Computed values

- F2 on aminated monoclinic-phase HfO2(001), 3.8 μ₂-NH2 and 3.8 μ₂-OH per nm², coverage 0.95 × 10¹⁴ cm⁻², molecular state: r²SCAN+rVV10 (remark: the surface is metastable, as it has a lower form; at best metastable, as a reacted form is lower in r2SCAN+rVV10) shortest nonbonded distance from adsorbate F to surface O 2.01 Å, largest change in F-F bond length on adsorption 0.142 Å